Within GGA-PBE, B substituting for C in a sheet of C (3.12% B) (remark: doubtful) is found to have a net spin magnetic moment per cell of 0.500 Bohr magnetons and a maximum local spin moment of 0.016 Bohr magnetons.
A neutral Ga(P) center (next to 4 Al) in Al4GaP5 (Imm2) (30-atom supercell) was studied in GGA-PBEsol (remark: doubtful: the moment doesn't fit the electron count, so bands are partly filled on this k-mesh), where its net spin magnetic moment per cell equals 1.558 Bohr magnetons and its maximum local spin moment equals 0.274 Bohr magnetons.
A neutral v(Mn) center in MnO2 (P4_2nm) (36-atom supercell) was studied in GGA-PBEsol (remark: doubtful), where its net spin magnetic moment per cell equals 0.203 Bohr magnetons and its maximum local spin moment equals 2.351 Bohr magnetons.
Within revPBE, a N(S) center in Mg2SSe (I-4m2) (substituted fraction x = 1/8) (remark: doubtful) is found to have a net spin magnetic moment per cell of 0.318 Bohr magnetons and a maximum local spin moment of 0.139 Bohr magnetons.